Formula & System & Theory & Remark & Defect level (-1/-2) above EV of a-InGaZnO4 [eV] & EC − Et (-1/-2, a-InGaZnO4) [eV] & Defect level (-1/-2) above EV of a-SiO2 [eV] & EC − Et (-1/-2, a-SiO2) [eV] \\
\hline
Zn on Si's site near the interface of amorphous SiO2 on amorphous InGaZnO4 (model 2) & 1.9 Å from interface 2 in a-SiO2, coordinated by 4 O & HSE06 & one site in one model; a metastable level; includes a wider rearrangement of the stack; not converged with the cell's size; this method missed its lab check & 1.52 & 1.11 & 2.35 & 5.12 \\